Calculated properties

formula	case	theory	remark	result
amorphous In-Ga-Zn-O (In:Ga:Zn = 10:1:1)	O atom (bonded to 2 In and 1 Ga; 2.86 Å from the defect) at an O vacancy holding two H (charge 0; as two H on metals; the missing O was bonded to 3 In; nearest metals In at 1.7 Å, In at 2.3 Å, In at 2.3 Å, In at 3.1 Å and In at 3.6 Å)	DFT (r2SCAN)	not checked against measurements; a learned potential made the glass; with the core hole its sign may differ	initial-state O 1s binding-energy shift (relative to its element's mean in the defect-free film) 0.16 eV; initial-state O 1s binding-energy shift (relative to the same atom without the defect) 0.13 eV
HfO₂ (amorphous) between the (110) faces of two tungsten electrodes	model's only O atom bonded to two Hf and one W in the amorphous HfO2 in a stack	PBEsol on r2SCAN geometries	atoms' shifts narrowly missed their lab check; one small model of the interface; the stack has a lower, rebuilt form; the shift's zero is unsure by a few tenths of an eV	initial-state O 1s binding-energy shift (relative to the mean line 3 to 5.5 Å from the metal in the amorphous HfO2) 0.58 eV
amorphous In-Ga-Zn oxide (In:Ga:Zn = 2:1:1)	O atom (bonded to 2 In and 1 Ga; 3.52 Å from the defect) at interstitial H (charge +1; as a hydroxyl; nearest metals Ga at 2.5 Å, In at 2.7 Å, In at 3.0 Å, In at 3.3 Å and Zn at 3.5 Å)	DFT (r2SCAN)	not checked against measurements; a learned potential made the glass; without the cell's charged background, about 0.2 eV higher per unit of positive charge; with the core hole its sign may differ	initial-state O 1s binding-energy shift (relative to its element's mean in the defect-free film) 0.03 eV; initial-state O 1s binding-energy shift (relative to the same atom without the defect) 0.04 eV
amorphous-phase InGaZnO₄	O atom (bonded to 1 In, 1 Ga and 1 Zn; 3.14 Å from the defect) at interstitial H (charge -1; as H on metal; nearest metals In at 1.9 Å, In at 2.0 Å, Zn at 3.3 Å, Zn at 3.3 Å and Ga at 3.3 Å)	DFT (r2SCAN)	not checked against measurements; a learned potential made the glass; usually not the lowest form at this charge; without the cell's charged background, about 0.2 eV higher per unit of positive charge; with the core hole its sign may differ	initial-state O 1s binding-energy shift (relative to its element's mean in the defect-free film) -0.08 eV; initial-state O 1s binding-energy shift (relative to the same atom without the defect) 0.06 eV
amorphous In-Ga-Zn-O (In:Ga:Zn = 2:2:1)	O atom (bonded to 1 Ga and 2 Zn; 3.37 Å from the defect) at interstitial H (charge -1; as H on metal; nearest metals Ga at 1.7 Å, Zn at 1.8 Å, Zn at 2.7 Å, Ga at 3.0 Å and Ga at 3.1 Å)	DFT (r2SCAN)	not checked against measurements; a learned potential made the glass; usually not the lowest form at this charge; without the cell's charged background, about 0.2 eV higher per unit of positive charge; with the core hole its sign may differ	initial-state O 1s binding-energy shift (relative to its element's mean in the defect-free film) -0.47 eV; initial-state O 1s binding-energy shift (relative to the same atom without the defect) 0.00 eV
amorphous In-Ga-Zn oxide (In:Ga:Zn = 5:1:6)	O atom (bonded to 2 In and 2 Zn; to 3 In and 1 Zn without the defect; 2.99 Å from the defect) at an O vacancy holding two H (charge +2; as one H on metal and a hydroxyl; the missing O was bonded to 1 In and 3 Zn; nearest metals Zn at 1.8 Å, In at 2.0 Å, Zn at 2.4 Å, Zn at 2.4 Å and In at 3.6 Å)	DFT (r2SCAN)	not checked against measurements; a learned potential made the glass; includes a lasting rearrangement of the glass; without the cell's charged background, about 0.2 eV higher per unit of positive charge; with the core hole its sign may differ	initial-state O 1s binding-energy shift (relative to its element's mean in the defect-free film) 0.01 eV; initial-state O 1s binding-energy shift (relative to the same atom without the defect) 0.46 eV
amorphous In-Ga-Zn-O (In:Ga:Zn = 1:3:2)	O atom (bonded to 1 In, 1 Ga and 1 Zn; to 2 In, 1 Ga and 1 Zn without the defect; 1.43 Å from the defect) at interstitial H (charge -1; as a hydroxyl; nearest metals Ga at 2.4 Å, Ga at 2.4 Å, In at 2.6 Å, In at 2.6 Å and Ga at 3.0 Å)	DFT (r2SCAN)	not checked against measurements; a learned potential made the glass; it may ionize in a larger cell; metals trap two of the electrons, and in HSE06 such forms are almost never as stable as charge +1; without the cell's charged background, about 0.2 eV higher per unit of positive charge; with the core hole its sign may differ	initial-state O 1s binding-energy shift (relative to its element's mean in the defect-free film) 0.30 eV; initial-state O 1s binding-energy shift (relative to the same atom without the defect) -0.08 eV
amorphous In-Ga oxide (In:Ga = 3:1)	O atom (bonded to 3 In and 1 Ga; 2.96 Å from the defect) at an O vacancy (charge +2; the missing O was bonded to 1 In and 2 Ga; nearest metals Ga at 2.0 Å, Ga at 2.1 Å, In at 2.2 Å, Ga at 3.2 Å and In at 3.2 Å)	DFT (r2SCAN)	not checked against measurements; a learned potential made the glass; without the cell's charged background, about 0.2 eV higher per unit of positive charge; with the core hole its sign may differ	initial-state O 1s binding-energy shift (relative to its element's mean in the defect-free film) 0.33 eV; initial-state O 1s binding-energy shift (relative to the same atom without the defect) -0.09 eV
amorphous In-Zn mixed oxide with a molar In-to-Zn ratio of 1:3	O atom (bonded to 1 In and 3 Zn; 3.06 Å from the defect) at an O vacancy holding one H (charge +1; as H on metal; the missing O was bonded to 3 In and 1 Zn; nearest metals Zn at 2.0 Å, In at 2.1 Å, In at 2.2 Å, In at 2.7 Å and Zn at 2.8 Å)	DFT (r2SCAN)	not checked against measurements; a learned potential made the glass; without the cell's charged background, about 0.2 eV higher per unit of positive charge; with the core hole its sign may differ	initial-state O 1s binding-energy shift (relative to its element's mean in the defect-free film) -0.35 eV; initial-state O 1s binding-energy shift (relative to the same atom without the defect) 0.01 eV
amorphous In-Ga-Zn-O (In:Ga:Zn = 4:2:3)	O atom (bonded to 3 In; 2.65 Å from the defect) at interstitial H (charge +1; as a hydroxyl; nearest metals In at 2.6 Å, In at 2.6 Å, In at 2.7 Å, Ga at 2.8 Å and In at 3.0 Å)	DFT (r2SCAN)	not checked against measurements; a learned potential made the glass; without the cell's charged background, about 0.2 eV higher per unit of positive charge; with the core hole its sign may differ	initial-state O 1s binding-energy shift (relative to its element's mean in the defect-free film) -0.18 eV; initial-state O 1s binding-energy shift (relative to the same atom without the defect) 0.15 eV
amorphous In-Ga-Zn-O (In:Ga:Zn = 1:3:6)	O atom (bonded to 1 Ga and 3 Zn; 3.48 Å from the defect) at an O vacancy (charge 0; the missing O was bonded to 1 In, 1 Ga and 1 Zn; nearest metals Ga at 1.7 Å, In at 1.8 Å, Zn at 2.5 Å, Zn at 3.3 Å and Zn at 3.5 Å)	DFT (r2SCAN)	not checked against measurements; a learned potential made the glass; with the core hole its sign may differ	initial-state O 1s binding-energy shift (relative to its element's mean in the defect-free film) 0.13 eV; initial-state O 1s binding-energy shift (relative to the same atom without the defect) -0.23 eV
amorphous In-Ga-Zn-O (In:Ga:Zn = 2:1:2)	O atom (bonded to 1 In and 2 Zn; to 2 In and 2 Zn without the defect; 3.64 Å from the defect) at interstitial H (charge +1; as a hydroxyl; nearest metals In at 2.6 Å, In at 2.7 Å, Zn at 2.7 Å, Zn at 2.8 Å and Zn at 3.0 Å)	DFT (r2SCAN)	not checked against measurements; a learned potential made the glass; without the cell's charged background, about 0.2 eV higher per unit of positive charge; with the core hole its sign may differ	initial-state O 1s binding-energy shift (relative to its element's mean in the defect-free film) -0.57 eV; initial-state O 1s binding-energy shift (relative to the same atom without the defect) -0.36 eV
amorphous In-Ga-Zn-O (In:Ga:Zn = 1:2:1)	O atom (neighbours Zn at 1.92 Å (which has 4 O), Ga at 1.95 Å (5 O), In at 2.19 Å (5 O), In at 2.22 Å (6 O)), pristine, quenched model 3	DFT (r2SCAN)	not checked against measurements; a learned potential made the glass	initial-state O 1s binding-energy shift (relative to its element's mean in the defect-free film) -0.27 eV
amorphous Ga-Zn mixed oxide with a molar Ga-to-Zn ratio of 5:1	O atom (bonded to 2 Ga and 1 Zn; 2.80 Å from the defect) at an O vacancy holding one H (charge -1; as H on metal; the missing O was bonded to 3 Ga; nearest metals Ga at 1.3 Å, Ga at 2.0 Å, Ga at 2.4 Å, Ga at 3.0 Å and Ga at 3.5 Å)	DFT (r2SCAN)	not checked against measurements; a learned potential made the glass; metals trap two of the electrons, and in HSE06 such forms are almost never as stable as charge +1; without the cell's charged background, about 0.2 eV higher per unit of positive charge; with the core hole its sign may differ	initial-state O 1s binding-energy shift (relative to its element's mean in the defect-free film) -0.24 eV; initial-state O 1s binding-energy shift (relative to the same atom without the defect) -0.13 eV
amorphous In-Ga-Zn oxide (In:Ga:Zn = 1:1:2)	O atom (bonded to 1 Ga and 2 Zn; 3.91 Å from the defect) at interstitial H (charge +1; as a hydroxyl; nearest metals In at 2.5 Å, In at 2.6 Å, Zn at 2.7 Å, In at 2.8 Å and Zn at 2.8 Å)	DFT (r2SCAN)	not checked against measurements; a learned potential made the glass; without the cell's charged background, about 0.2 eV higher per unit of positive charge; with the core hole its sign may differ	initial-state O 1s binding-energy shift (relative to its element's mean in the defect-free film) -0.34 eV; initial-state O 1s binding-energy shift (relative to the same atom without the defect) 0.01 eV
amorphous In-Zn mixed oxide with a molar In-to-Zn ratio of 5:1	O atom (bonded to 3 In and 1 Zn; 3.59 Å from the defect) at an O vacancy (charge 0; the missing O was bonded to 1 In and 2 Zn; nearest metals In at 1.7 Å, Zn at 1.7 Å, Zn at 2.6 Å, In at 3.5 Å and In at 3.6 Å)	DFT (r2SCAN)	not checked against measurements; a learned potential made the glass; with the core hole its sign may differ	initial-state O 1s binding-energy shift (relative to its element's mean in the defect-free film) 0.06 eV; initial-state O 1s binding-energy shift (relative to the same atom without the defect) -0.11 eV
amorphous In-Ga-Zn-O (In:Ga:Zn = 1:1:4)	O atom (bonded to 1 Ga and 2 Zn; to 1 Ga and 3 Zn without the defect; 1.57 Å from the defect) at interstitial H (charge +1; as a hydroxyl; nearest metals Zn at 2.3 Å, Zn at 2.4 Å, Zn at 2.4 Å, In at 2.5 Å and Zn at 2.6 Å)	DFT (r2SCAN)	not checked against measurements; a learned potential made the glass; includes a lasting rearrangement of the glass; without the cell's charged background, about 0.2 eV higher per unit of positive charge; with the core hole its sign may differ	initial-state O 1s binding-energy shift (relative to its element's mean in the defect-free film) 0.02 eV; initial-state O 1s binding-energy shift (relative to the same atom without the defect) 0.25 eV
amorphous In-Ga mixed oxide with a molar In-to-Ga ratio of 1:1	O atom (bonded to 1 In and 2 Ga; 2.82 Å from the defect) at an O vacancy (charge +2; the missing O was bonded to 2 In and 1 Ga; nearest metals Ga at 2.5 Å, In at 2.5 Å, In at 2.6 Å, Ga at 2.7 Å and In at 3.4 Å)	DFT (r2SCAN)	not checked against measurements; a learned potential made the glass; without the cell's charged background, about 0.2 eV higher per unit of positive charge; with the core hole its sign may differ	initial-state O 1s binding-energy shift (relative to its element's mean in the defect-free film) 0.38 eV; initial-state O 1s binding-energy shift (relative to the same atom without the defect) 0.00 eV
amorphous-phase In₂O₃	O atom (bonded to 4 In; 2.61 Å from the defect) at an O vacancy holding two H (charge 0; as two H on metals; the missing O was bonded to 4 In; nearest metals In at 2.0 Å, In at 2.2 Å, In at 2.3 Å, In at 2.6 Å and In at 3.7 Å)	DFT (r2SCAN)	not checked against measurements; a learned potential made the glass; with the core hole its sign may differ	initial-state O 1s binding-energy shift (relative to its element's mean in the defect-free film) 0.38 eV; initial-state O 1s binding-energy shift (relative to the same atom without the defect) 0.09 eV
amorphous In-Zn mixed oxide with a molar In-to-Zn ratio of 1:2	O atom (bonded to 2 In and 2 Zn; 2.81 Å from the defect) at interstitial H (charge +1; as a hydroxyl; nearest metals Zn at 2.4 Å, Zn at 2.6 Å, Zn at 2.6 Å, In at 2.7 Å and In at 2.8 Å)	DFT (r2SCAN)	not checked against measurements; a learned potential made the glass; without the cell's charged background, about 0.2 eV higher per unit of positive charge; with the core hole its sign may differ	initial-state O 1s binding-energy shift (relative to its element's mean in the defect-free film) 0.24 eV; initial-state O 1s binding-energy shift (relative to the same atom without the defect) 0.13 eV
amorphous-phase Ga₂O₃	O atom (bonded to 3 Ga; 3.72 Å from the defect) at interstitial H (charge -1; as H on metal; nearest metals Ga at 1.5 Å, Ga at 2.9 Å, Ga at 2.9 Å, Ga at 3.0 Å and Ga at 3.0 Å)	DFT (r2SCAN)	not checked against measurements; a learned potential made the glass; usually not the lowest form at this charge; includes a lasting rearrangement of the glass; without the cell's charged background, about 0.2 eV higher per unit of positive charge; with the core hole its sign may differ	initial-state O 1s binding-energy shift (relative to its element's mean in the defect-free film) -0.10 eV; initial-state O 1s binding-energy shift (relative to the same atom without the defect) 0.08 eV
amorphous Ga-Zn oxide (Ga:Zn = 1:5)	O atom (neighbours Zn at 1.91 Å (which has 4 O), Ga at 1.94 Å (4 O), Zn at 1.95 Å (4 O), Zn at 2.00 Å (3 O); 2.83 Å from the defect) at an O vacancy holding one H (charge +1; as H on metal; the missing O was bonded to 4 Zn; nearest metals Zn at 1.8 Å, Zn at 1.9 Å, Zn at 1.9 Å, Zn at 2.7 Å and Ga at 3.8 Å)	DFT (r2SCAN)	not checked against measurements; a learned potential made the glass; without the cell's charged background, about 0.2 eV higher per unit of positive charge; with the core hole its sign may differ	initial-state O 1s binding-energy shift (relative to its element's mean in the defect-free film) 0.74 eV; initial-state O 1s binding-energy shift (relative to the same atom without the defect) 0.57 eV